First-principles data

r2SCAN+U predicts that CoRh2GeO6 (R3) has an average net Bader charge per Co atom of 1.43 e, an average net Bader charge per Rh atom of 1.37 e, an average net Bader charge per Ge atom of 2.47 e and an average net Bader charge per O atom of -1.11 e.
r2SCAN predicts that trigonal TaAl2Sr3O9 (#164) has an average net Bader charge per Sr atom of 1.62 e, an average net Bader charge per Al atom of 2.60 e, an average net Bader charge per Ta atom of 2.97 e and an average net Bader charge per O atom of -1.45 e.